Al1 Co2 Mg2 (Immm, orthorhombic) / r2SCAN meta-GGA / average Bader volume of Mg 6.2 Å³ / average Bader volume of Co 26.2 Å³ / average Bader volume of Al 12.3 Å³
Cr1 O12 Pu3 Tl2 (C2/m, monoclinic) / r2SCAN+U / average Bader volume of Tl 31.2 Å³ / average Bader volume of Cr 7.6 Å³ / average Bader volume of Pu 13.9 Å³ / average Bader volume of O 13.9 Å³
As1 In2 Pd8 (P4/mmm, tetragonal) / r2SCAN meta-GGA / average Bader volume of Pd 16.7 Å³ / average Bader volume of In 14.7 Å³ / average Bader volume of As 14.2 Å³
Ga3 Sc1 Zr1 (Cmcm, orthorhombic) / r2SCAN meta-GGA / average Bader volume of Sc 12.2 Å³ / average Bader volume of Zr 17.0 Å³ / average Bader volume of Ga 20.6 Å³
In1 Nb1 Ti2 (Cmcm, orthorhombic) / r2SCAN meta-GGA / average Bader volume of Ti 12.8 Å³ / average Bader volume of Nb 21.9 Å³ / average Bader volume of In 24.9 Å³
Te1 Y3 Zn1 (C2/m, monoclinic) / r2SCAN+rVV10 / average Bader volume of Y 22.5 Å³ / average Bader volume of Zn 28.9 Å³ / average Bader volume of Te 38.3 Å³
C20H14F4I2N4O2 (P-1, triclinic) / r2SCAN+rVV10 / average Bader volume of C 9.5 Å³ / average Bader volume of H 5.9 Å³ / average Bader volume of O 18.1 Å³ / average Bader volume of N 14.6 Å³ / average Bader volume of I 41.7 Å³ / average Bader volume of F 16.1 Å³
Al3 Am1 Eu1 O7 (Cmm2, orthorhombic) / r2SCAN meta-GGA / average Bader volume of Eu 17.4 Å³ / average Bader volume of Al 3.5 Å³ / average Bader volume of Am 19.1 Å³ / average Bader volume of O 16.0 Å³
C24H36F3NO2 (P1, triclinic) / r2SCAN+rVV10 / average Bader volume of C 8.3 Å³ / average Bader volume of H 6.6 Å³ / average Bader volume of O 14.0 Å³ / average Bader volume of N 9.8 Å³ / average Bader volume of F 14.9 Å³
B2 Ti1 W2 (P4/mbm, tetragonal) / r2SCAN meta-GGA / average Bader volume of Ti 8.5 Å³ / average Bader volume of W 14.5 Å³ / average Bader volume of B 9.4 Å³
Fr2 H5 N1 (Cm, monoclinic) / r2SCAN meta-GGA / average Bader volume of Fr 46.4 Å³ / average Bader volume of N 20.2 Å³ / average Bader volume of H 10.5 Å³
Sc2PdIn (P4/mmm) / r2SCAN meta-GGA / average Bader volume of Sc 12.0 Å³ / average Bader volume of Pd 28.1 Å³ / average Bader volume of In 28.4 Å³